Calculated properties

When tetragonal Pt$_{2}$Ni$_{3}$ [I4/mmm] (on the lattice of Pt2Ag3) is calculated with rev-vdW-DF2+SOC, the density of states within about 0.2 eV of the Fermi energy is 1.786 states/eV per atom, the largest single-site spin moment (m$_{max}$) is 0.776 Bohr magnetons and the max. abs. orbital moment on a single atom is 0.102 Bohr magnetons.
We ran MGGAC on trigonal Nb$_{2}$ZrSeTe$_{5}$ [P3m1] (-2.4% biaxial strain in the (0001) plane) and found that its density of states within about 0.2 eV of the Fermi energy is 0.595 states/eV per atom.
When CsCl-type CuZr (+3% uniaxial strain along [111]) is calculated with AM05, the density of states within about 0.2 eV of the Fermi energy is 1.383 states/eV per atom and the Fermi velocity averaged over the Fermi surface is 2.976 10⁵ m/s.
When tetragonal Ta$_{5}$VSi$_{4}$ [P4/m] is calculated with GGA-PBEsol, the density of states within about 0.2 eV of the Fermi energy is 0.662 states/eV per atom.
We ran GGA-PBEsol on ZrAl3-type Pd$_{3}$In (-1% biaxial strain in the (110) plane) and found that its density of states within about 0.2 eV of the Fermi energy is 0.496 states/eV per atom, its energy difference ΔE with respect to the unstrained lattice is 2.270 meV/atom and its avg. in-plane stress (+ = tension) is -2.311 GPa.
When orthorhombic Rh$_{3}$B$_{2}$ [Imma] is calculated with GGA-PBEsol, the density of states within about 0.2 eV of the Fermi energy is 0.502 states/eV per atom.
When tetragonal ordered Ta$_{0.75}$Nb$_{0.25}$Ru [I4/mmm] (-1.6% uniaxial strain along [110]) is calculated with rev-vdW-DF2, the density of states within about 0.2 eV of the Fermi energy is 0.809 states/eV per atom.
When rhombohedral PtCoO$_{2}$ [R-3m] (+1.12% shear strain between [1-100] and [0001]) is calculated with GGA-PBEsol, the density of states within about 0.2 eV of the Fermi energy is 0.176 states/eV per atom, the Fermi velocity averaged over the Fermi surface is 6.267 10⁵ m/s, the energy difference ΔE with respect to the unstrained lattice is 0.334 meV/atom and the shear stress component is 0.947 GPa.
When rhombohedral Ba$_{2}$IrAl [R3m] is calculated with TASK, the density of states within about 0.2 eV of the Fermi energy is 0.905 states/eV per atom and the Fermi velocity averaged over the Fermi surface is 2.960 10⁵ m/s.
When tetragonal USiS [P4/nmm] (+0.8% biaxial strain in the (001) plane) is calculated with TM, the density of states within about 0.2 eV of the Fermi energy is 1.207 states/eV per atom, the spin polarization ratio near the Fermi energy is 70.73 %, the largest single-site spin moment (m$_{max}$) is 1.715 Bohr magnetons, the energy difference ΔE with respect to the unstrained lattice is 2.369 meV/atom and the avg. in-plane stress (+ = tension) is 2.513 GPa.
When rhombohedral perovskite LaCoO$_{3}$ (+1% biaxial strain in the (0001) plane, other dimensions held) is calculated with GGA-PBEsol, the density of states within about 0.2 eV of the Fermi energy is 0.523 states/eV per atom, the energy difference ΔE with respect to the unstrained lattice is 2.787 meV/atom and the avg. in-plane stress (+ = tension) is 4.481 GPa.
When cubic CoPt$_{7}$ [Fm-3m] (+2% biaxial strain in the (001) plane) is calculated with HSE (remark: doubtful), the density of states within about 0.2 eV of the Fermi energy is 0.519 states/eV per atom, the energy difference ΔE with respect to the unstrained lattice is 9.739 meV/atom and the avg. in-plane stress (+ = tension) is 5.097 GPa.
When tetragonal ordered Ta$_{0.5}$Nb$_{0.5}$Rh$_{3}$ [P4/mmm] (-4.5% biaxial strain in the (001) plane) is calculated with r²SCAN, the density of states within about 0.2 eV of the Fermi energy is 0.545 states/eV per atom, the energy difference ΔE with respect to the unstrained lattice is 100.1 meV/atom and the avg. in-plane stress (+ = tension) is -26.14 GPa.
When tetragonal MoCo$_{4}$Al$_{5}$ [P4/mmm] (+1.2% biaxial strain in the (001) plane) is calculated with HSE, the density of states within about 0.2 eV of the Fermi energy is 0.291 states/eV per atom, the energy difference ΔE with respect to the unstrained lattice is 4.312 meV/atom and the avg. in-plane stress (+ = tension) is 4.706 GPa.
When tetragonal TiWN [P4/nmm] is calculated with HSE, the density of states within about 0.2 eV of the Fermi energy is 0.480 states/eV per atom, the VRH shear modulus G is 144.5 GPa, the Hill Young's modulus E$_{H}$ is 371.4 GPa, the elastic tensor component C$_{11}$ is 474.9 GPa, the elastic tensor component C$_{12}$ is 110.6 GPa and the elastic tensor component C$_{13}$ is 227.3 GPa.
We ran rMS-RPBEl on trigonal InB$_{2}$NSb$_{2}$ [P3m1] (on the lattice of GaB2NSb2) and found that its density of states within about 0.2 eV of the Fermi energy is 0.071 states/eV per atom.
When monoclinic La$_{2}$Pd$_{2}$Au$_{3}$ [C2/m] (-0.75% biaxial strain in the (010) plane) is calculated with GGA-PBEsol, the density of states within about 0.2 eV of the Fermi energy is 0.436 states/eV per atom, the energy difference ΔE with respect to the unstrained lattice is 0.813 meV/atom and the avg. in-plane stress (+ = tension) is -0.802 GPa.
When trigonal NbTiMoS$_{6}$ [P3m1] (+2% biaxial strain in the (0001) plane) is calculated with r2SCAN+D3(BJ) (remark: doubtful: the average over energy may be far from the value at the Fermi level itself, and can even change the other way), the density of states within about 0.2 eV of the Fermi energy is 0.486 states/eV per atom.
When Pt2CoAl3 [P4/mmm] is calculated with r²SCAN, the density of states within about 0.2 eV of the Fermi energy is 0.459 states/eV per atom, the VRH shear modulus G is 77.36 GPa, the Hill Young's modulus E$_{H}$ is 206.2 GPa, the elastic tensor component C$_{11}$ is 313.8 GPa, the elastic tensor component C$_{12}$ is 125.3 GPa and the elastic tensor component C$_{13}$ is 180.0 GPa.
When orthorhombic PtAgCuAl [Pmmm] (+0.8% biaxial strain in the (001) plane) is calculated with DFT-LDA, the density of states within about 0.2 eV of the Fermi energy is 0.365 states/eV per atom, the Fermi velocity averaged over the Fermi surface is 7.142 10⁵ m/s, the energy difference ΔE with respect to the unstrained lattice is 1.360 meV/atom and the avg. in-plane stress (+ = tension) is 1.868 GPa.
When W3Pt2Ni [P4/mmm] is calculated with HSE, the density of states within about 0.2 eV of the Fermi energy is 0.486 states/eV per atom, the VRH shear modulus G is 161.7 GPa, the Hill Young's modulus E$_{H}$ is 414.6 GPa, the elastic tensor component C$_{11}$ is 670.5 GPa, the elastic tensor component C$_{12}$ is 104.8 GPa and the elastic tensor component C$_{13}$ is 197.2 GPa.
When rhombohedral Fe$_{6}$Si [R-3m] is calculated with r²SCAN, the density of states within about 0.2 eV of the Fermi energy is 0.619 states/eV per atom, the spin polarization ratio near the Fermi energy is -37.36 % and the largest single-site spin moment (m$_{max}$) is 2.554 Bohr magnetons.
We ran r²SCAN on YNiGe [P63/mmc] and found that its density of states within about 0.2 eV of the Fermi energy is 0.954 states/eV per atom.
We ran r²SCAN on TiFePtNi [P4mm] and found that its density of states within about 0.2 eV of the Fermi energy is 0.753 states/eV per atom, its Fermi velocity averaged over the Fermi surface is 3.309 10⁵ m/s, its spin polarization ratio near the Fermi energy is -65.85 % and its largest single-site spin moment (m$_{max}$) is 2.988 Bohr magnetons.